First-principles data

At the B3LYP-D4/C-PCM level, the second transition state in the aqueous cleavage of the Si-Si bond of Si(OH)3-SiH3 (a cluster model of silicon) by HF (1 further explicit water, etchant at 1 mol/L, associative path; at this point: Si-Si breaks and H transfer) shows a Si-Si distance (bond to the leaving group) of 3.339 Å and a magnitude of the imaginary frequency of 111 cm-1.

At the B3LYP-D4/C-PCM level, the intermediate in the aqueous oxidation of the Si-Si bond of SiH(SiH3)2-SiH3 (a cluster model of silicon) by H2O2 (3 further explicit waters, etchant at 1 mol/L, multistep oxidation; at this point: with the bond whole) shows a Si-Si distance (bond to the leaving group) of 2.363 Å.

At the B3LYP-D4/C-PCM level, the intermediate in the aqueous oxidation of the Si-Si bond of Si(SiH3)F2-SiH3 (a cluster model of silicon) by H2SO5 (3 further explicit waters, etchant at 1 mol/L, its parts already together, multistep oxidation; at this point: adduct) shows a Si-Si distance (bond to the leaving group) of 2.366 Å, a Si-O distance (new bond) of 1.917 Å and an angle between the new bond and the bond to the leaving group of 85 degrees.

According to B3LYP-D4/C-PCM, the intermediate in the aqueous cleavage of the Si-Si bond of SiF-Si across the dimer of a nine-atom cage cut from Si(100) and capped with H (a cluster model of silicon) by water (3 further explicit waters, in pure water, direct path with no adduct; at this point: with the bond broken and a new group on the center) has a Si-Si distance (bond to the leaving group) of 4.031 Å, a Si-O distance (new bond) of 1.668 Å and an angle between the new bond and the bond to the leaving group of 52 degrees.

According to B3LYP-D4/C-PCM, the intermediate in the aqueous cleavage of the Si-Si bond of SiH(SiH3)(OH)-SiH3 (a cluster model of silicon) by water (helped by H3PO4) (3 further explicit waters, etchant at 1 mol/L, associative path; at this point: adduct) has a Si-Si distance (bond to the leaving group) of 2.359 Å.

At the B3LYP-D4/C-PCM level, the second intermediate in the aqueous cleavage of the Si-Si bond of SiH(OH)-Si on an edge of a ten-atom cage cut from silicon and capped with H, as on a (100) face (a cluster model of silicon) by HF2⁻ (3 further explicit waters, etchant at 1 mol/L, associative path; at this point: with the bond broken and a new group on the center) shows a Si-Si distance (bond to the leaving group) of 4.237 Å, a Si-F distance (new bond) of 1.638 Å and an angle between the new bond and the bond to the leaving group of 107 degrees.

At the B3LYP-D4/C-PCM level, the first transition state in the aqueous oxidation of the Si-Si bond of Si(SiH3)2(OH)-SiH3 (a cluster model of silicon) by HO2⁻ (no further explicit waters, etchant at 1 mol/L, multistep oxidation; at this point: Si-O forms and H transfer) shows a Si-Si distance (bond to the leaving group) of 2.354 Å, a magnitude of the imaginary frequency of 163 cm-1, a Si-O distance (forming bond) of 2.782 Å and an angle between the forming bond and the bond to the leaving group of 173 degrees.

At the B3LYP-D4/C-PCM level, the intermediate in the aqueous oxidation of the Si-Si bond of Si(SiH3)F2-SiH3 (a cluster model of silicon) by H2O2 with H3O⁺ (3 further explicit waters, etchant at 1 mol/L, its parts already together, multistep oxidation; at this point: adduct) shows a Si-Si distance (bond to the leaving group) of 2.354 Å, a Si-O distance (new bond) of 1.882 Å and an angle between the new bond and the bond to the leaving group of 93 degrees.

According to B3LYP-D4/C-PCM, the third transition state in the aqueous cleavage of the Si-Si bond of Si(OH)3-SiH3 (a cluster model of silicon) by OH⁻ (6 further explicit waters, etchant at 1 mol/L, associative path; at this point: H transfer) has a Si-Si distance (bond to the leaving group) of 4.062 Å and a magnitude of the imaginary frequency of 981 cm-1.

According to B3LYP-D4/C-PCM, the first transition state in the aqueous cleavage of the Si-Si bond of Si(OSiH3)3-SiH3 (a cluster model of silicon under its native oxide) by HF2⁻ (3 further explicit waters, etchant at 1 mol/L, associative path; at this point: Si-F forms) has a Si-Si distance (bond to the leaving group) of 2.325 Å, a magnitude of the imaginary frequency of 80 cm-1, a Si-F distance (forming bond) of 2.194 Å and an angle between the forming bond and the bond to the leaving group of 76 degrees.

According to B3LYP-D4/C-PCM, the second transition state in the aqueous oxidation of the Si-Si bond of SiH2(OH)-Si(SiH3)(GeH3)2 (a cluster model of SiGe) by HO2⁻ (3 further explicit waters, etchant at 1 mol/L, multistep oxidation; at this point: Si-O forms, Si-Si breaks, O-O breaks and H transfer) has a Si-Si distance (bond to the leaving group) of 2.500 Å and a magnitude of the imaginary frequency of 443 cm-1.

According to B3LYP-D4/C-PCM, the second transition state in the aqueous cleavage of the Si-Si bond of SiH2F-SiH3 (a cluster model of silicon) by HF (3 further explicit waters, etchant at 1 mol/L, associative path; at this point: Si-Si breaks and H transfer) has a Si-Si distance (bond to the leaving group) of 2.971 Å and a magnitude of the imaginary frequency of 123 cm-1.

At the B3LYP-D4/C-PCM level, the second transition state in the aqueous cleavage of the Si-Si bond of Si(SiH3)(SnH3)(OH)-SiH3 (a cluster model of SiGeSn) by F⁻ (3 further explicit waters, etchant at 1 mol/L, associative path; at this point: Si-Si breaks) shows a Si-Si distance (bond to the leaving group) of 3.556 Å and a magnitude of the imaginary frequency of 55 cm-1.

According to B3LYP-D4/C-PCM, the second intermediate in the aqueous cleavage of the Si-Si bond of SiH2(OH)-SiH2PH2 (a cluster model of phosphorus-doped silicon) by HF2⁻ (3 further explicit waters, etchant at 1 mol/L, associative path; at this point: with the bond broken and a new group on the center) has a Si-Si distance (bond to the leaving group) of 4.082 Å, a Si-F distance (new bond) of 1.636 Å and an angle between the new bond and the bond to the leaving group of 91 degrees.

According to B3LYP-D4/C-PCM, the second intermediate in the aqueous cleavage of the Si-Si bond of Si(SiH3)2(OH)-SiH3 (a cluster model of silicon) by HF2⁻ (3 further explicit waters, etchant at 1 mol/L, associative path; at this point: with the bond broken and a new group on the center) has a Si-Si distance (bond to the leaving group) of 3.955 Å, a Si-F distance (new bond) of 1.652 Å and an angle between the new bond and the bond to the leaving group of 177 degrees.

At the B3LYP-D4/C-PCM level, the intermediate in the aqueous cleavage of the Si-Si bond of SiH(OH)2-SiH3 (a cluster model of silicon) by HF (3 further explicit waters, etchant at 1 mol/L, associative path; at this point: adduct) shows a Si-Si distance (bond to the leaving group) of 2.357 Å, a Si-F distance (new bond) of 1.787 Å and an angle between the new bond and the bond to the leaving group of 86 degrees.